{"formula": "orthorhombic In3PAs2", "sg": "No. 44", "xc": "GGA-PBE", "lowest Γ-point phonon frequency excluding acoustic modes (imaginary reported as negative) [1/cm]": 52.22}
{"formula": "monoclinic MoWO6", "sg": "No. 4", "case": "ε_biax = +2.4% in the (001) plane, all other strains zero", "xc": "PET-MAD-S 1.6 (machine-learned potential)", "lowest Γ-point phonon frequency excluding acoustic modes (imaginary reported as negative) [1/cm]": -44.78}
{"formula": "trigonal HgCdSe2", "sg": "No. 156", "case": "+1.5% strain along [1-100], no Poisson relaxation", "xc": "Stillinger-Weber (force field)", "lowest Γ-point phonon frequency excluding acoustic modes (imaginary reported as negative) [1/cm]": 58.34}
{"formula": "orthorhombic MoWN2", "sg": "No. 25", "xc": "MACE-MPA-0 (machine-learned potential)", "lowest Γ-point phonon frequency excluding acoustic modes (imaginary reported as negative) [1/cm]": 152.1}
{"formula": "monoclinic PtHfSe4", "sg": "No. 10", "xc": "vdW-DF2", "lowest Γ-point phonon frequency excluding acoustic modes (imaginary reported as negative) [1/cm]": -56.26}
{"formula": "orthorhombic Zr3SrBa2O9", "sg": "No. 25", "xc": "rigid-ion Morse (force field)", "remark": "doubtful", "lowest Γ-point phonon frequency excluding acoustic modes (imaginary reported as negative) [1/cm]": 69.76}
{"formula": "SnZnSe2", "sg": "P4mm", "case": "on the lattice of SnZnS2", "xc": "rev-vdW-DF2", "lowest Γ-point phonon frequency excluding acoustic modes (imaginary reported as negative) [1/cm]": -94.54}
{"formula": "cubic BiNiCu2", "sg": "No. 225", "xc": "SevenNet-l3i5 (machine-learned potential)", "lowest Γ-point phonon frequency excluding acoustic modes (imaginary reported as negative) [1/cm]": 64.65}
{"formula": "monoclinic Al2Ga4P5Sb", "sg": "No. 6", "xc": "PET-MAD-S 1.6 (machine-learned potential)", "lowest Γ-point phonon frequency excluding acoustic modes (imaginary reported as negative) [1/cm]": 57.32}
{"formula": "NiAs-type NiTe", "sg": "P63/mmc", "case": "+0.5% biaxial strain in the (0001) plane", "xc": "r²SCAN", "lowest Γ-point phonon frequency excluding acoustic modes (imaginary reported as negative) [1/cm]": 88.63}
{"formula": "trigonal W2SSeTe2", "sg": "No. 156", "xc": "SevenNet-0+D3(BJ) (machine-learned potential)", "lowest Γ-point phonon frequency excluding acoustic modes (imaginary reported as negative) [1/cm]": 15.21}
{"formula": "monoclinic LiNa5F6", "sg": "No. 12", "xc": "PET-MAD-S 1.6 (machine-learned potential)", "lowest Γ-point phonon frequency excluding acoustic modes (imaginary reported as negative) [1/cm]": 47.04}
{"formula": "tetragonal Ca6PAsCl6", "sg": "No. 123", "xc": "PET-OMAD-S (machine-learned potential)", "lowest Γ-point phonon frequency excluding acoustic modes (imaginary reported as negative) [1/cm]": 61.06}
{"formula": "tetragonal SnLiS3", "sg": "No. 99", "xc": "MACE-MPA-0 (machine-learned potential)", "lowest Γ-point phonon frequency excluding acoustic modes (imaginary reported as negative) [1/cm]": -90.07}
{"formula": "rhombohedral Zn4MgS5", "sg": "No. 160", "xc": "r²SCAN", "lowest Γ-point phonon frequency excluding acoustic modes (imaginary reported as negative) [1/cm]": 44.93}
{"formula": "tetragonal Zn4RbAs3", "sg": "No. 123", "xc": "r²SCAN", "remark": "doubtful: the k-mesh, or the interpolation on it, may be too coarse", "lowest Γ-point phonon frequency excluding acoustic modes (imaginary reported as negative) [1/cm]": -40.69}